formula & method & remark & bond dissociation energy D_0 [eV] \\
\hline
gas-phase bond fission of CF₂Cl yielding CFCl + F & r²SCAN-D4//ωB97X-D3(BJ) & not checked against measurements & 4.25 \\